P diffusion along the Σ5(210)[001] STGB in fcc Rh by RPBE (remark: the same calculation in r2SCAN missed its lab check) → activation energy including any defect formation (along [001]) 1.29 eV, activation energy including any defect formation (along [1-20]) 1.55 eV, activation energy in the easiest direction minus the bulk's -0.61 eV, activation energy in the easiest direction minus the bulk's, plus the segregation energy -2.45 eV
Ta transport along the (20$\bar{2}$1)/[1$\bar{2}$10] symmetric tilt grain boundary in hexagonal close-packed Ru by GGA-PBEsol (remark: the same calculation in r2SCAN missed its lab check) → activation energy including any defect formation (along [1-210]) 3.57 eV, activation energy including any defect formation (along [10-1-4]) 4.85 eV, activation energy in the easiest direction minus the bulk's -1.79 eV, activation energy in the easiest direction minus the bulk's, plus the segregation energy -2.36 eV